Calculated properties

When rhombohedral In2AuCoSb2 (R-3m, #166) is calculated with PBEsol+DMFT, the calculated VBM–CBM gap is 0.0 eV.